free-standing (011) slab of monoclinic (P21/c) HfO2 with 8 cation layers, H2O coverage of 4 per 37 Å² on each side / one-shot HSE06 on r2SCAN+rVV10 orbitals and geometries (remark: this method missed its lab check; some molecules are loosely bound and turn easily; sensitive to the arrangement of H; the k-mesh can miss a band edge) / ionisation energy (from the bulk band edge, mean of both faces) 5.96 eV